First-principles data

Crystal  Space group  System  Functional  Remark  Result
Na$_2$HCl  R$\bar{3}$m  +1% biaxial strain in the (10-10) plane, other dimensions held  DFT (PBEsol)  -  E$_{strain}$ 0.110 meV per atom; direction-averaged in-plane stress σ$_{ip}$ (positive for tension) 0.543 GPa
Mg$_2$AsI  P3m1  -1.5% biaxial strain in the (10-10) plane  PET-OMat-S (machine-learned potential)  -  E$_{strain}$ 3.432 meV per atom; direction-averaged in-plane stress σ$_{ip}$ (positive for tension) -1.379 GPa
PtPdSi  F-43m  +3% biaxial strain in the (001) plane, other dimensions held  DFT (PBE)  doubtful  E$_{strain}$ 29.84 meV per atom
Ge$_2$Si  Pmn2$_1$  -4.5% uniaxial strain along [001]  GFN1-xTB (tight binding)  -  E$_{strain}$ 10.40 meV per atom; uniaxial stress σ (positive in tension) -2.929 GPa
AlGaO$_3$  R3m  -3% uniaxial strain along [1-100]  PBE+D3(BJ)  -  E$_{strain}$ 5.533 meV per atom; uniaxial stress σ (positive in tension) -5.839 GPa
MoW$_2$S$_6$  -  nanosheet, -0.5% biaxial strain in its plane  DFT (PBE)  -  E$_{strain}$ 0.819 meV per atom; average in-plane stress σ$_{2D}$ (+ tensile, − compressive) -0.903 N/m
Sn$_2$LaKO$_6$  P4/mmm  +1.6% biaxial strain in the (001) plane  MACE-MPA-0 (machine-learned potential)  -  E$_{strain}$ 6.007 meV per atom; direction-averaged in-plane stress σ$_{ip}$ (positive for tension) 4.237 GPa
In2GaAlO6  P-6m2  -2.25% equibiaxial strain in (0001)  MACE-MPA-0 (machine-learned potential)  -  E$_{strain}$ 11.64 meV per atom; direction-averaged in-plane stress σ$_{ip}$ (positive for tension) -7.449 GPa
Sn$_2$PbBaO$_6$  P4/mmm  +1.6% biaxial strain in the (001) plane, other dimensions held  SevenNet-0 (machine-learned potential)  -  E$_{strain}$ 7.617 meV per atom; direction-averaged in-plane stress σ$_{ip}$ (positive for tension) 5.080 GPa
InGa2P3  P3m1  +1% biaxial strain in the (0001) plane  GFN1-xTB (tight binding)  -  E$_{strain}$ 2.013 meV per atom; direction-averaged in-plane stress σ$_{ip}$ (positive for tension) 1.362 GPa
CoNiO2  P2/m  +1.2% biaxial strain in the (001) plane  SevenNet-l3i5 (machine-learned potential)  doubtful: it relaxed to a cell whose proportions differ from the given one's by over 8%  E$_{strain}$ 2.114 meV per atom; direction-averaged in-plane stress σ$_{ip}$ (positive for tension) 2.813 GPa
wurtzite indium phosphide  -  +4.5% uniaxial strain along [0001], other dimensions held  DFT (PBE)  -  E$_{strain}$ 18.03 meV per atom; uniaxial stress σ (positive in tension) 4.838 GPa
niobium arsenide (NbAs)  I4$_1$md  -2% biaxial strain in the (110) plane  DFT-LDA  -  E$_{strain}$ 19.13 meV per atom; direction-averaged in-plane stress σ$_{ip}$ (positive for tension) -9.438 GPa
Sn3SeTe2  P-3m1  +1.2% biaxial strain in the (0001) plane  DFT (PBEsol)  -  E$_{strain}$ 1.778 meV per atom; direction-averaged in-plane stress σ$_{ip}$ (positive for tension) 0.803 GPa
stannite-type HgCu$_2$GeS$_4$  -  +2.25% biaxial strain in the (001) plane  DFT (r2SCAN)  -  E$_{strain}$ 5.017 meV per atom; direction-averaged in-plane stress σ$_{ip}$ (positive for tension) 1.774 GPa
SnCdNa$_2$Se$_4$  C2/m  -1.5% biaxial strain in the (010) plane  DFT-LDA  -  E$_{strain}$ 2.740 meV per atom; direction-averaged in-plane stress σ$_{ip}$ (positive for tension) -1.312 GPa